Calculated properties

| compound | theory | F-F distance [Å] |
|---|---|---|
| gaseous F2 | PBE0-D3(BJ) | 1.38 |